Computed values

* V$_{6}$CuAg$_{3}$ [Amm2]: DFT (r2SCAN) average distance from Cu to its 13 nearest neighbors 2.826 Å